Simulation summary

## atomic O on the Co/Si-terminated CoSi2(110) surface, the most weakly bound atom of an adsorbed layer of 4.9 O atoms/nm² (4 per cell), with the others left on the surface, most stable site
rev-vdW-DF2 results
frozen-host frequency of the lowest-lying of the three vibrational modes of the oxygen atom: 206 cm^-1
wavenumber ν̃ of the second highest of three localised oxygen vibrations in a static lattice: 555 cm^-1
ν_max(O) (highest of 3 modes, fixed host): 568 cm^-1

## atomic O on the Ni-terminated δ-Ni2Si(100) surface, b < a < c setting, O coverage 1.9 nm⁻², lowest-energy site
rev-vdW-DF2 results
frozen-host frequency of the lowest-lying of the three vibrational modes of the oxygen atom: 136 cm^-1
wavenumber ν̃ of the second highest of three localised oxygen vibrations in a static lattice: 438 cm^-1
ν_max(O) (highest of 3 modes, fixed host): 683 cm^-1

## subsurface O interstitial in Rh(100), 1.7 O nm⁻², minimum-energy site for 2.15 Å ≤ depth ≤ 4.3 Å
rev-vdW-DF2 results
frozen-host frequency of the lowest-lying of the three vibrational modes of the oxygen atom: 563 cm^-1
wavenumber ν̃ of the second highest of three localised oxygen vibrations in a static lattice: 580 cm^-1
ν_max(O) (highest of 3 modes, fixed host): 591 cm^-1

## one oxygen atom introduced into the amorphous ZrB2 structure, one cell, deepest site, nearby atoms: Zr (2.15, 2.16, 2.16, 2.30, 2.49 Å)
r2SCAN results
remark: a most stable site has a host atom moved to another place, and a lower one may have been missed; a learned potential made the glass
O vib. freq. (lowest of 3, fixed host): 305 cm^-1
frozen-host O vibrational frequency ν2 (second of three in ascending order): 455 cm^-1
oxygen vibrational wavenumber in the fixed host (highest of three modes): 528 cm^-1

## subsurface interstitial O under the Cu(100) surface, the most weakly bound atom of an adsorbed layer of 5.1 O atoms/nm² (3 per cell), with the others left on the surface, most stable site up to 2.15 Å deep
rev-vdW-DF2 results
frozen-host frequency of the lowest-lying of the three vibrational modes of the oxygen atom: 220 cm^-1
wavenumber ν̃ of the second highest of three localised oxygen vibrations in a static lattice: 357 cm^-1
ν_max(O) (highest of 3 modes, fixed host): 383 cm^-1

## one oxygen atom introduced into the amorphous Ti42C17N41 structure, one supercell, highest-energy transition state of the easiest percolating path, with Ti atoms at 1.85, 2.02 and 2.12 Å
r2SCAN results
remark: a learned potential made the glass; no mode is imaginary here, as the unstable one also moves the host
O vib. freq. (lowest of 3, fixed host): 196 cm^-1
frozen-host O vibrational frequency ν2 (second of three in ascending order): 482 cm^-1
oxygen vibrational wavenumber in the fixed host (highest of three modes): 677 cm^-1

## subsurface O interstitial at the Al-terminated NiAl(100) surface, O coverage of 1.5 atoms/nm², most favorable site at most 2.15 Å beneath the surface
rev-vdW-DF2 results
frozen-host frequency of the lowest-lying of the three vibrational modes of the oxygen atom: 305 cm^-1
wavenumber ν̃ of the second highest of three localised oxygen vibrations in a static lattice: 461 cm^-1
ν_max(O) (highest of 3 modes, fixed host): 491 cm^-1

## one oxygen atom introduced into the amorphous Ru80P20 structure, in one cell, at the highest saddle of the easiest endless path, with nearby atoms Ru 1.98, Ru 1.98, Ru 1.98, Ru 2.02, Ru 2.41 Å away
r2SCAN results
remark: a learned potential made the glass; no mode is imaginary here, as the unstable one also moves the host
O vib. freq. (lowest of 3, fixed host): 444 cm^-1
frozen-host O vibrational frequency ν2 (second of three in ascending order): 516 cm^-1
oxygen vibrational wavenumber in the fixed host (highest of three modes): 595 cm^-1